We ran r²SCAN on IrAl2BiO8 in Cmmm (on the lattice of IrIn2BiO8) and found that its mean nearest-neighbor separation is 2.043 Å and its ⟨d_NN⟩ (Al site, 6-fold coordination) is 2.073 Å.
When AgScSeS in R3m (on the lattice of AgInSeS) is calculated with HSE06, the theoretical VBM–CBM gap is 2.17 eV.
When trigonal In₂Al₄As₅Bi in P3m1 (-0.75% biaxial strain in the (0001) plane) is calculated with SCAN (remark: doubtful: the gap is so narrow that the bands may be crossed or inverted), the theoretical VBM–CBM gap is 0.09 eV.
We ran SOGGA on orthorhombic Ba₄CuAgO₈ in Cmmm and found that its average DOS within approximately ±0.4 eV of the Fermi level is 0.670 states/eV per atom.
When orthorhombic SrPdFeAs₂ in F222 is calculated with MS-B86bl, the average DOS within approximately ±0.4 eV of the Fermi level is 0.495 states/eV per atom and the maximum local spin moment is 2.574 μ_B.
When monoclinic In₃Al₂Ga₂Sb₂As₅ in Cm is calculated with r²SCAN, the atomic volume is 26.8 Å^3/atom.
When ScTiMn4 in P4/mmm is calculated with r²SCAN (remark: doubtful), the average DOS within approximately ±0.2 eV of the Fermi level is 1.002 states/eV per atom, the spin polarisation in the vicinity of the Fermi level is -21.53 % and the maximum local spin moment is 3.174 μ_B.
When NiPtZn10 in Imm2 is calculated with PBEsol, the atomic volume is 13.4 Å^3/atom.
We ran vdW-DF-cx on hexagonal MgV₂B₆ in P6/mmm and found that its average DOS within approximately ±0.2 eV of the Fermi level is 0.258 states/eV per atom.
We ran PBEsol on tetragonal CuSnSb₂ in I4̄2d (at 4.5 GPa) and found that its atomic volume is 27.1 Å^3/atom.
We ran PET-OMAD-S (machine-learned potential) on cubic Mg₆TiO₈ in Fm3̄m (+1% uniaxial strain along [001]) and found that its atomic volume is 10.1 Å^3/atom.
When tetragonal HfZrN₂O in I4mm is calculated with HSE06, the atomic volume is 17.3 Å^3/atom.
When hexagonal tin ditelluride (SnTe₂) in P6₃mc is calculated with r2SCAN+rVV10, the average DOS within approximately ±0.2 eV of the Fermi level is 0.343 states/eV per atom.
When SrHfSe3 in Amm2 is calculated with r²SCAN (remark: doubtful), the hole conductivity effective mass (directional harmonic mean) is 0.617 mₑ.
We ran rev-vdW-DF2 on W2MoS2Se2Te2 in P3m1 and found that its atomic volume is 21.8 Å^3/atom.
When tetragonal FeIrO₄ in I4₁md is calculated with HSE06 (remark: doubtful), the theoretical direct band gap is 1.344 eV.
When tetragonal ordered TiAs₀.₁₂₅P₀.₃₇₅Sb₀.₅ in I4/mmm is calculated with MACE-MPA-0 (machine-learned potential), the atomic volume is 18.8 Å^3/atom.
When HfTiSi in P4/nmm is calculated with PET-MAD-S 1.6 (machine-learned potential), the atomic volume is 17.2 Å^3/atom.
When NaNbS2 in P-6m2 (-1% biaxial strain in the (0001) plane) is calculated with r2SCAN+D3(BJ), the electron effective mass m* is 0.53 mₑ.
When trigonal Ti₅Mo₄ in P3̄m1 (+2.4% biaxial strain in the (10-10) plane, other dimensions held) is calculated with r2SCAN+SOC, the average DOS within approximately ±0.2 eV of the Fermi level is 1.130 states/eV per atom.
We ran MS2 on hexagonal La₂LuScO₆ in P6̄m2 and found that its hole conductivity effective mass (directional harmonic mean) is 1.681 mₑ.
We ran LDA on hexagonal Zr₃IrCoNiAl₃ in P6̄2m (remark: doubtful: it includes the strain energy of another functional's geometry) and found that its ΔH_f is -0.75 eV per atom.
When trigonal MgBeCd₂Te₄ in P3m1 is calculated with PBEsol, the lowest ω_opt(Γ) (< 0 if imaginary) is 25.10 cm⁻¹.
We ran r²SCAN on monoclinic WIr₂ in C2/m (on the lattice of WCo2) and found that its theoretical VBM–CBM gap is 0.00 eV.